Crystal  Space group  Case  Functional  Remark  Result  expt.
trigonal Mg63Zn8SiN48  P3  -  r2SCAN meta-GGA  -  net moment 0.00 μB/atom  -
NiCu26Ge3  Pm  (001) surface  r2SCAN meta-GGA  on the first side of (001), O next to Cu, H to Cu and Ni  barrier to splitting gaseous H2O in r2SCAN 0.27 eV; barrier to splitting adsorbed H2O in r2SCAN 0.74 eV; transition-state energy for splitting H2O in r2SCAN 0.27 eV; energy of H2O's fragments side by side in r2SCAN -0.71 eV  -
rhombohedral Pd2Sc2Se3  R-3m  (01-18) face  r2SCAN meta-GGA  -  surface energy 0.31 J/m2  -
orthorhombic Cs2PdTe2  Immm  -  r²SCAN+rVV10  -  net moment 0.00 μB/atom  -
triclinic Na6LiAl3Ge2O12  P1  (011) face  r2SCAN meta-GGA  -  surface energy 1.12 J/m2  -
trigonal La4N2F  P-3m1  (0001) face  RPBE  relaxed again to a volume 9% larger than its try's  adsorption energy of N by RPBE -1.29 eV  -
ScInAl2O6  R3  -  r2SCAN meta-GGA  -  shear modulus 108 GPa; Young's modulus 273 GPa  -
stibnite antimony trisulfide  Pnma  -  r²SCAN+rVV10  -  energy of formation -0.32 eV/atom  formation enthalpy = -36 kcal/mol, or -0.312 eV/atom (298 K)
orthorhombic K2Hf2Se5  Cmc2_1  (130) face  r2SCAN meta-GGA  perhaps lowered by a distortion  surface energy 0.44 J/m2  -
trigonal CBTS  P3_121  -  r²SCAN with spin-orbit coupling  -  spin splitting at the valence edge in r2SCAN 33 meV; linear coefficient of the valence edge's spin splitting in r2SCAN 0.33 eV Å; share of Rashba's pattern in the valence edge's spins in r2SCAN 0.00 %; share of the valence edge's spins on one axis in r2SCAN 100 %; overall share of the valence edge's spins on one axis in r2SCAN 100 %  -
orthorhombic calcium gallate  Pna2_1  -  r2SCAN meta-GGA  -  density 4.43 g/cm³; energy above competing phases -2 meV/atom; cohesive energy 5.16 eV/atom  -
monoclinic SbO2F  C2/c  -  HSE06 hybrid DFT  -  calculated band gap 3.31 eV  -
Zn4GaAlAs2Se4  C2  -  r2SCAN meta-GGA  -  bulk modulus 66 GPa  -
Rb2Fe2SnSi5O16  P1  -  r²SCAN+U  -  largest atomic moment 3.83 μB; magnetisation 0.00 T; lead of parallel spins over the best other order -5 meV per magnetic atom  -
Fe7Co  Im-3m  -  r2SCAN meta-GGA  -  energy of formation -0.06 eV/atom  -
hexagonal lanthanum dialuminide  P6/mmm  -  r2SCAN meta-GGA  -  bulk modulus 63 GPa  LaAl2 (Fd-3m): bulk modulus = 69 GPa
tetragonal Ru2Si3  P-4c2  -  r2SCAN meta-GGA  -  net moment 0.00 μB/atom  -
TiAuB  P-3m1  -  r2SCAN meta-GGA  with spin-orbit coupling  energy above competing phases 119 meV/atom  -
hexagonal NiTiTe3  P6_3mc  -  r²SCAN+rVV10  -  energy of formation -0.49 eV/atom  -
monoclinic LiGdHg7Zn7Se8S8  Cm  (010) face  r²SCAN+rVV10  -  surface energy 0.49 J/m2  -
orthorhombic Ca7Ta16PoO48  Fmm2  -  r²SCANh  -  energy of formation -3.12 eV/atom  -
orthorhombic Sr20Ag33  Immm  -  r²SCAN+rVV10  -  volume 27.4 Å³/atom  -
Li3Ag14GaBr18  P31m  -  r²SCAN+D4  -  volume 27.7 Å³/atom  -
trigonal Sr4Ru2O9  P321  -  r2SCAN meta-GGA  -  energy of formation -2.32 eV/atom  -